Calculated properties

| Crystal | System | Method | Remark | ⁶⁷Zn A-tensor principal value closest to zero [MHz] | Middle ⁶⁷Zn A-tensor principal value (ordered by magnitude) [MHz] | Largest-magnitude principal value of the ⁶⁷Zn hyperfine tensor [MHz] |
|---|---|---|---|---|---|---|
| OZn | ruthenium-on-zinc substitution, charge 0, spin 2, about Cs symmetry, nucleus: Zn with 4 O at 1.96 to 1.98 Å, 3.13 Å from the atom with the most spin, mean of 2 alike | HSE06 | the isotropic part lacks core polarization | -0.61 | -0.79 | -1.18 |